Calculated properties

K₂CuF₂Br₂ [C2/m, no. 12]; DFT (PBEsol); V/N: 22.0 Å^3/atom
LiAg₂NbSe₄ [P4̄2m, no. 111]; DFT-LDA; ΔE_f: -0.56 eV per atom
Cu2ZnSnS3Se [P1], -1% uniaxial strain along [010]; GW (G₀W₀@HSE06); calculated E_g^dir: 1.023 eV
Sr₄OSe₃ [Pmmm, no. 47]; r2SCAN meta-GGA; lowest optical phonon frequency at Γ (imaginary shown as negative): -130.7 cm^-1; average high-frequency dielectric constant: 4.571; isotropically averaged refractive index n(λ → ∞): 2.138
Hf2ZrTeS4Se [Cm]; rVV10; mixing energy relative to Hf₂ZrS₅Se and Hf₂ZrTe₅Se in the Cm structure: 7.284 meV/atom
Mg₂InGa₃O₈ [R3̄m, no. 166]; DFT (PBEsol); C33: 309.8 GPa; C44: 63.09 GPa; VRH Poisson's ratio: 0.308; speed of sound (longitudinal, polycrystalline): 6.943 km/s; S-wave velocity of the polycrystalline material: 3.659 km/s; Debye temperature Θ_D from the average sound velocity: 547.3 K
Ir₇Ga [Fm3̄m, no. 225]; DFT (PBEsol); DOS within ~0.2 eV of E_F: 0.813 states/eV per atom; polycrystalline shear modulus in the Voigt-Reuss-Hill approximation: 192.3 GPa; Hill-averaged Young's modulus: 487.7 GPa; C11: 534.8 GPa; C12: 257.5 GPa; C44: 239.5 GPa
LaNi3Ag2 [Cmmm]; DFT (PBEsol); lowest optical phonon frequency at Γ (imaginary shown as negative): 70.01 cm^-1; total EPC strength λ: 0.192; conduction-electron mean free path at 300 K: 8.533 nm
Sc₄SbTe₄ [C2/m, no. 12], -1% uniaxial deformation along [001]; PET-MAD-S 1.6 (machine-learned potential); lowest optical phonon frequency at Γ (imaginary shown as negative): 62.62 cm^-1
magnesium zirconate (MgZrO₃) [R3c, no. 161]; rigid-ion Morse (force field); V/N: 11.7 Å^3/atom
LiZnAsO₄ [I4̄, no. 82]; MS-PBEl; directional harmonic mean hole mass ⟨1/m_h*⟩⁻¹: 3.418 m0
AgSn₂ [I4/mcm, no. 140]; r2SCAN meta-GGA; V/N: 23.7 Å^3/atom